First-principles data

TaNb3Pt4Si4 (Pm, #6) was studied in r2SCAN meta-GGA, where its mean nearest-neighbour (NN) distance of niobium for a coordination number of 13 equals 2.901 Å and its mean nearest-neighbour (NN) distance of tantalum for a coordination number of 13 equals 2.898 Å.